Computed values

crystal	symmetry	case	method	remark	result
CaF2	Fm-3m	interstitial Cr, in the growth that favours it most, with chemical potentials relative to the elements of 0 eV for Cr	r2SCAN with HSE06 band edges	a lower state may be missing; not checked against measurements	defect formation energy of the +1 charge state for EF at the valence band edge -1.71 eV; defect formation energy of the 0 charge state for EF at the valence band edge 7.10 eV; defect formation energy of the -1 charge state for EF at the valence band edge 14.74 eV; defect formation energy of the -2 charge state for EF at the valence band edge 23.66 eV; defect formation energy of the -3 charge state for EF at the valence band edge 32.25 eV
vapor-phase ligand metathesis of WO2Cl2 with AlH(CH3)2 giving WH(O)2Cl and Al(CH3)2Cl	-	-	ωB97X-D3(BJ)	-	W-H distance (new bond, first product) 1.72 angstrom; BO_Mayer(W–H) of the new bond in product 1 0.97; Hirshfeld charge of W in the first product 0.77 e; new Al–Cl bond length in the second product 2.11 angstrom; Mayer's bond order for the new aluminum-chlorine bond in the second-listed product 1.14; Hirshfeld atomic charge of Al in the second reaction product 0.58 e
otherwise H-covered Si(001)-2×1	-	band of the antisymmetric Si-H stretch of SiH3 bonded to Ge (2 modes per cell) at the reacting site after the step SiH3CH3(g) → SiH3* + CH3* (at the two atoms of one dimer (bare Si and bare Ge)), 2.4 nm² cell	r2SCAN+rVV10	not checked against measurements; the product may have lower forms	out-of-plane IR intensity per cell 1.1 km/mol
HfSiO4	I41/amd	Si on Hf's site next to a vacancy of O, charge +1, spin 1/2, about Cs symmetry, nucleus: O with 1 Si at 1.63 Å and 2 Hf at 2.09 to 2.31 Å, 3.27 Å from the atom with the most spin, mean of 2 alike	HSE06 hybrid DFT	this charge is never the stable one	smallest-magnitude principal value of the ¹⁷O hyperfine tensor -2.16 MHz; ¹⁷O principal hyperfine coupling constant (middle by magnitude) -2.31 MHz; principal component of A(¹⁷O) with the largest absolute value -6.94 MHz; core spin-polarisation contribution to A_iso(¹⁷O) 1.03 MHz